Simulation summary

crystal	case	theory	initial-state Bader charge of Ru (no core hole) [e]	Bader charge on Ru in the core-hole state, including the charge of the hole [e]
bare Ru(0001) slab	surface Ru atom (bonded to H and 9 Ru, and to 2 C of the adsorbate; 0.1 Å above the adsorbate-free surface's top heavy atom) beside intact adsorbed 3-hexyne, surface concentration Γ = 0.99 nm⁻²	r²SCAN on r²SCAN+rVV10 geometries	0.11	-0.17